Simulation summary

DFT-r2SCAN predicts that LaAg$_{12}$ (I4/mmm) has a modulus of rigidity (G) of 25.9 GPa, an elastic modulus (E) of 71.1 GPa, a Poisson's ratio of 0.37, a crystallographic density D$_x$ of 9.53 g/cm3, a hydrostatic bulk modulus of 91.3 GPa and a universal anisotropy factor A$_U$ of 0.74.

r2SCAN + SOC predicts that CaMgPuO$_6$ (P$\bar{3}$1c) has a valence-band spin splitting Δ$_v$ of 0.00 meV, a valence-band spin-splitting constant of 0.00 eV Å, a conduction band spin-splitting energy of 0.00 meV and a conduction-band spin-splitting coefficient α of 0.00 eV Å.